First-principles data

compound, symmetry, system, theory, result
fluorite-type PtAl2(110), Fm-3m, t_film = 8.3 Å, r2SCAN meta-GGA, mean distance to the closest neighbouring atom 2.494 angstrom; film thickness (nucleus to nucleus) 6.060 angstrom; shortest interatomic distance d_min 2.490 angstrom
Fe6PtNi, Fm-3m, -, DFT (PBE), "near-Fermi-level density of states (DOS, window half-width ≈ 0.4 eV) 1.126 states/eV per atom; electron spin polarization in an energy window around E_F -53.02 %; largest local spin magnetic moment μ_spin 2.639 μ_B"